Computed values

## Cd2Hg2Se2STe in Pm
B3PW91 results
remark: doubtful: the run may have ended in a false, metastable or unconverged electronic or spin state
calculated band-gap energy: 0.4 eV

## wurtzite beryllium sulfide in P6_3mc, at 16 GPa
DFT-PBEsol results
calculated band-gap energy: 2.9 eV
expt.: BeS (F-43m) at ambient pressure: band gap = 5.5 eV